Simulation summary

Formula & System & Functional & Remark & Result \\
\hline
(101)-oriented alpha-cristobalite SiO$_{2}$ with 4.9 Q3 Si-OH surface sites per nm² & band of the Si-O stretch of O bonded to Hf and Si (mixed with the Hf-O stretch of O bonded to Hf and Si; one mode per cell) at the reacting site after the step O-Hf(C5H5)(NMe2)2* → O-HfH(C5H5)(NMe2)* + MeN=CH2 (earlier: HfCp(NMe2)3 binds at O-H and loses NMe2 as HNMe2), computational cell 1.6 nm² in area & rev-vdW-DF2 & the product may have lower forms & mean length of the stretching bonds 1.619 Å \\
adsorbate-free Si(001)-(2x1) & band of the Ge-Si stretch of SiH bonded to two Cl and Ge (one mode per cell) at the reacting site after the step SiH2Cl2(g) → SiHCl2* + H* (at neighbouring atoms of two dimers in one row (bare Ge and bare Ge)), computational cell 2.4 nm² in area & r²SCAN+rVV10 & the product may have lower forms & mean length of the stretching bonds 2.359 Å; Cartesian force constant between the bond's two atoms (along the bond) 9.2 eV/Å²; share of the named motion in the band 70 % \\
β-Si3N4(0001) with 6.0 NH2 and 6.0 NH per nm² & band of the C-C stretch of CH bonded to two C and Hf (the lower in wavenumber of 2 such; one mode per cell) at the reacting site after the step N-H* + HfCp(NMe2)3 → N-Hf(C5H5)(NMe2)2* + HNMe2, 1.5 nm² cell & r²SCAN+rVV10 & the product may have lower forms & mean length of the stretching bonds 1.415 Å; Cartesian force constant between the bond's two atoms (along the bond) 29.2 eV/Å² \\